Compound; System; Theory; Remark; Φ (with adsorbate) [eV]
Ru(0001) (clean surface); reacted HBr (split into Br (on Ru) and H (on Ru)), adsorbed at a surface density of 0.99 × 10¹⁴ per cm²; r2SCAN on r2SCAN+rVV10 geometries; other products may be lower; 4.90